{"formula": "GaHfNi6", "sg": "No. 123", "xc": "r2SCAN", "heat of formation [eV/atom]": -0.4}
{"formula": "Rb4CuAuP2", "sg": "C2/m", "xc": "r²SCAN+rVV10", "EFG tensor eigenvalue Vzz for Rb [×10²¹ V/m²]": -3.49, "η of the EFG at Rb": 0.49, "Rb NQCC (absolute value) [MHz]": 11.3, "highest Rb NQR frequency [MHz]": 5.85, "EFG tensor eigenvalue Vzz for Cu [×10²¹ V/m²]": -9.84, "η of the EFG at Cu": 0.01}
{"formula": "Rh2Cd5", "sg": "Pbam", "xc": "r2SCAN", "elastic stiffness constant C44 [GPa]": 32.3, "elastic stiffness constant C55 [GPa]": 43.8, "elastic stiffness constant C66 [GPa]": 25.6}
{"formula": "HI11Nb6", "sg": "No. 56", "xc": "r²SCAN+rVV10", "minimum niobium–hydrogen bond distance d_min [Å]": 2.01, "minimum niobium–iodine bond distance d_min [Å]": 2.85}
{"formula": "GeSe3TeZr", "sg": "No. 36", "xc": "r²SCAN+rVV10", "energy above the hull (EAH) [meV per atom]": 71, "cohesive energy of the solid [eV/atom]": 4.24, "calculated density [g/cm^3]": 5.65, "formation energy with SOC [eV/atom]": -0.798}
{"formula": "SRO", "sg": "No. 167", "xc": "r2SCAN", "average Sr Bader charge [e]": 1.63, "average Ru Bader charge [e]": 1.84, "average O Bader charge [e]": -1.16}
{"formula": "discandium carbide", "sg": "No. 194", "xc": "r2SCAN", "bare Drude plasma energy [eV]": 2.09, "minimum unscreened plasma energy over polarizations [eV]": 1.41, "lowest bulk plasmon energy [eV]": 5.35, "percentage of solar radiation absorbed by an opaque slab [%]": 61, "visible transmittance T_vis at a film thickness of 10 nm [%]": 36, "hyperbolic spectral bandwidth Δ(ħω) [eV]": 0.00}
{"formula": "Os3Re", "sg": "No. 194", "xc": "r2SCAN", "ε1 at 633 nm": 9.0, "imaginary dielectric function ε2(633 nm)": 15}
{"formula": "magnesium indium telluride", "sg": "No. 82", "xc": "r²SCAN+rVV10", "Te 5p-band center vs. VBM (occupied states) [eV]": -1.88}
{"formula": "CuPt4Sc5", "sg": "No. 123", "xc": "r2SCAN", "wavelength of the dip in reflectivity [nm]": 430, "reflectance R(λ_dip) [%]": 18}
{"formula": "C2InTeTi4", "sg": "No. 187", "xc": "r2SCAN", "bare plasma frequency ωpl [eV]": 2.92, "RMS Fermi velocity [×10⁵ m/s]": 4.22, "ρλ [×10⁻¹⁶ Ω m²]": 24.9, "min. plasma freq. [eV]": 1.70, "Drude plasma energy (maximum over directions) [eV]": 3.37, "product of resistivity and electron mean free path along the most favourable axis [×10⁻¹⁶ Ω m²]": 18.5}
{"formula": "C2Er2Re", "sg": "No. 62", "xc": "r2SCAN", "N(EF) [per eV per atom]": 0.36}